Calculated properties

crystal & symmetry & system & functional & result \\
\hline
IrNpSn & P-62m & (10-10) face, 19.0 Å thick layer & DFT-PBEsol & mean distance to the nearest neighbour 2.772 Å; distance between the film's outermost nuclei 17.38 Å; shortest distance between two atoms 2.664 Å \\
RuSeTe & P21/c & (100) surface, 12.3 Å film & DFT-HSE06 & mean distance to the nearest neighbour 2.471 Å; distance between the film's outermost nuclei 10.43 Å; shortest distance between two atoms 2.348 Å \\
CN$_{4}$Zr$_{5}$ & Immm & (010) face, 9.1 Å thick layer & DFT-r2SCAN & mean distance to the nearest neighbour 2.200 Å; distance between the film's outermost nuclei 7.025 Å; shortest distance between two atoms 2.080 Å \\
CdMg$_{2}$O$_{4}$Zn & P3m1 & (11-20) face, 5.0 Å thick layer & DFT-HSE06 & mean distance to the nearest neighbour 1.933 Å; distance between the film's outermost nuclei 3.668 Å; shortest distance between two atoms 1.865 Å \\
AgCd & Pm-3m & (110) face, 11.7 Å thick layer & DFT-r2SCAN & mean distance to the nearest neighbour 2.892 Å; distance between the film's outermost nuclei 9.764 Å; shortest distance between two atoms 2.877 Å \\
Co$_{2}$GaGe$_{2}$ & P-3m1 & (0001) face, 14.1 Å thick layer & DFT-r2SCAN & mean distance to the nearest neighbour 2.381 Å; distance between the film's outermost nuclei 12.71 Å; shortest distance between two atoms 2.335 Å \\
Ti2NbVO8 & Imm2 & (010) surface, 9.8 Å film & DFT-r2SCAN & mean distance to the nearest neighbour 1.893 Å; distance between the film's outermost nuclei 9.062 Å; shortest distance between two atoms 1.813 Å \\
TiZn$_{3}$ & P6$_{3}$/mmc & (0001) face, 4.3 Å thick layer & DFT-r2SCAN & mean distance to the nearest neighbour 2.593 Å; distance between the film's outermost nuclei 2.601 Å; shortest distance between two atoms 2.593 Å \\
WMoPt4 & P4/mmm & (110) surface, 3.9 Å film & DFT-r2SCAN & mean distance to the nearest neighbour 2.593 Å; distance between the film's outermost nuclei 1.938 Å; shortest distance between two atoms 2.536 Å \\
BaSi$_{2}$ & - & slab model of the (010) surface, approximately 8 Å thick, with Ca on the outermost Ba sites & DFT-PBEsol & mean distance to the nearest neighbour 2.603 Å; height between the outermost atoms 5.966 Å; distance from a replaced site to the nearest atom of the rest of the film 2.979 Å \\
AlPd$_{4}$Sc$_{5}$ & - & slab model of the (101) surface, t$_{film}$ ≈ 10 Å, surface ∥ parent {510}_cubic, outermost Pd → Rh & DFT-PBEsol & mean distance to the nearest neighbour 2.704 Å; height between the outermost atoms 9.094 Å; distance from a replaced site to the nearest atom of the rest of the film 2.558 Å \\
Fe$_{3}$Ti$_{2}$Zr & P4/mmm & (110) face, 6.3 Å thick layer & DFT-PBEsol & mean distance to the nearest neighbour 2.495 Å; distance between the film's outermost nuclei 4.724 Å; shortest distance between two atoms 2.409 Å \\